Calculated properties

crystal & space group & theory & result \\
\hline
UIr2Si2 & I4/mmm & r²SCAN & elastic constant (C11) 324 GPa; elastic constant (C12) 131 GPa; elastic constant (C13) 106 GPa; elastic constant (C33) 350 GPa; elastic constant (C44) 114 GPa; elastic constant (C66) 159 GPa \\
Cu2NiAl & P4/mmm & r²SCAN & interband ε2 (0.5 eV) 66; interband ε2 (0.75 eV) 36; interband ε2 (1 eV) 19; interband ε2 (1.25 eV) 15; interband ε2 (1.5 eV) 13; interband ε2 (2 eV) 10 \\
C4Nb5Ti & C2/m, monoclinic & r²SCAN & resistivity times mean free path along worst axis 32.1 ×10⁻¹⁶ Ω m² \\
Cl6CsIn2Ti & C2/m, monoclinic & r2SCAN+U+rVV10 & energy above hull 45 meV/atom; density 3.29 g/cm³ \\
AgPd & C2/m, monoclinic & r²SCAN & colour CIELAB (L*) 80; colour CIELAB (a*) 2; colour CIELAB (b*) 4; colour CIELAB (C*) 5 \\
Al2Mg & P63/mmc, hexagonal & r²SCAN & mean Bader charge (Mg) 1.53 e; mean Bader charge (Al) -0.77 e \\
Ba2Zn3In4Al & P-4m2 & r²SCAN & bulk modulus 48 GPa \\
Ag10In6Ga & P-31m & r²SCAN & unscreened plasma energy of free electrons 5.78 eV; least unscreened plasma energy over polarisations 5.11 eV; lowest plasmon 10.02 eV; plasmonic quality −ε1/ε2 at 633 nm 1.0; sunlight absorbed by an opaque piece 21 %; daylight through a 10 nm film 20 % \\